1. K2MnI2Br2 [C2/m]: HSE06 calculated electronic band gap 4.17 eV
2. Sr4MgIn [P4/mmm]: r²SCAN net magnetization 0.11 μB per atom